{"formula": "strontium magnesium cobalt nitride (SrMgCoN2)", "sg": "No. 12", "xc": "DFT (r2SCAN)", "ΔHf [eV/atom]": -0.57}
{"formula": "PrAuCd", "sg": "P-62m", "xc": "DFT (r2SCAN)", "remark": "4f moments left out", "magnetic moment [μB per atom]": 0.00}
{"formula": "SrCa2Mg intermetallic", "sg": "No. 63", "xc": "DFT (r2SCAN)", "ΔHf [eV/atom]": -0.01}
{"formula": "iron boride (FeB2)", "sg": "No. 62", "xc": "Boltzmann equation in r2SCAN", "relative coherence contribution to the lattice thermal conductivity at 300 K (BTE, r2SCAN) [%]": 0.40, "r2SCAN Boltzmann-transport lattice thermal conductivity anisotropy (highest/lowest direction) at 300 K": 1.13, "minimum over directions of the lattice thermal conductivity κl at 300 K from r2SCAN Boltzmann transport [W m⁻¹ K⁻¹]": 50.58, "average relative linewidth ⟨Γ/ω⟩ at 300 K from the r2SCAN phonon Boltzmann equation [%]": 0.41, "average lattice thermal conductivity at 300 K from the Boltzmann transport equation with r2SCAN [W m⁻¹ K⁻¹]": 53.07}